[DFT-r2SCAN] MgNi3O7(1-32) surface in P-1, No. 2, spin-unpolarized: surface energy σ = 1.31 J/m²
[r²SCAN+U+rVV10] Rb2WOF6(10-1) surface in Cm, No. 8: surface energy σ = 0.22 J/m²
[DFT-r2SCAN] Ca3YO4(110) surface in Pm-3m, No. 221: surface energy σ = 1.02 J/m²
[DFT-r2SCAN] GdTaO3(111) surface in P21, No. 4 (remark: may be polar): surface energy σ = 1.56 J/m²
[DFT-r2SCAN] BaLa2Mn3Sn3(001) surface in P4/nmm, No. 129: surface energy σ = 0.22 J/m²
[r²SCAN+rVV10] InGe2P(11-1) surface in Cm, No. 8: surface energy σ = 0.87 J/m²
[DFT-r2SCAN] CsNb3Se3(001) surface in P21/m, No. 11: surface energy σ = 0.15 J/m²
[r²SCAN+rVV10] DyScSe3 in Pnma, (121) surface: surface energy σ = 0.78 J/m²
[DFT-r2SCAN] Ga4GeO4(301) surface in I-4, No. 82: surface energy σ = 0.61 J/m²
[DFT-r2SCAN] Gd5Y3O12 in I212121, (101) surface: surface energy σ = 1.28 J/m²
[r²SCAN+rVV10] Si2O3(CN2) in R32, No. 155, (10-11) face: surface energy σ = 0.59 J/m²
[DFT-r2SCAN] Gd2GeO5(10-1) surface in P21/c, No. 14: surface energy σ = 0.78 J/m²
[r²SCAN+rVV10] BaIrP(201) surface in P213, No. 198: surface energy σ = 1.18 J/m²
[DFT-r2SCAN] BaLa2Se4 in I-42d, (100) surface (remark: may be polar): surface energy σ = 0.78 J/m²
[DFT-r2SCAN] RuIr2ZnGa2SnGe(013) surface in Pnn2, No. 34: surface energy σ = 1.42 J/m²
[DFT-r2SCAN] ScTi3Mo2C6(10-17) surface in R-3m, No. 166: surface energy σ = 2.40 J/m²
[r²SCAN+rVV10] CsRbMgCd2Te4(010) surface in Ima2, No. 46: surface energy σ = 0.33 J/m²
[DFT-r2SCAN] Pb4Sn2TaAsO13(001) surface in P21, No. 4: surface energy σ = 0.64 J/m²
[r²SCAN+rVV10] Nd2BiTe4(001) surface in Imma, No. 74: surface energy σ = 0.52 J/m²
[DFT-r2SCAN] spinel MnRh2O4(111) surface (remark: may be polar): surface energy σ = 1.56 J/m²
[DFT-r2SCAN] Y3ZrO6(21-31) surface in R-3, No. 148 (remark: may be polar): surface energy σ = 1.11 J/m²
[r²SCAN+rVV10] Zn2Sn2Sb3As(110) surface in C2, No. 5 (remark: may be polar): surface energy σ = 0.73 J/m²
[r²SCAN+D4] hafnium disulfide(0001) surface in P63/mmc, No. 194: surface energy σ = 0.11 J/m²
[DFT-r2SCAN] Cs2ZrTe3(110) surface in P21/c, No. 14: surface energy σ = 0.18 J/m²